compound	space group	method	dn_avg/dP [10⁻³ per GPa]	maximum stress-optic coefficient [per TPa]	highest AO figure of merit for longitudinal acoustic waves [10⁻¹⁵ s³/kg]	maximum Brillouin figure of merit n⁷p²/(ρv) [10⁻⁹ m² s/kg]
NaBiCl4	P2/c	r²SCAN+rVV10	26.39	32.4	29.15	515
BaPbW2O8	I-4	r²SCAN+rVV10	10.92	9.96	9.98	233
silicon disulfide	Pna2<sub>1</sub>, #33	r²SCAN+rVV10	33.19	21.75	38.18	1380
α-zinc silicate	-	DFT-PBEsol	-0.78	8.73	0.59	1.8
CsDyCdSe3	Cmcm	r²SCAN+rVV10	33.12	16.81	61.90	551.8
Na2SnBrCl3	Imm2	r²SCAN+rVV10	71.03	120.26	422.24	12860
NbSbO<sub>4</sub>	Pna2<sub>1</sub>, #33	DFT-r2SCAN	18.24	26.16	50.93	2112.8
Zn3BeAl8O16	P63mc	DFT-r2SCAN	-1.10	2.13	0.38	1.6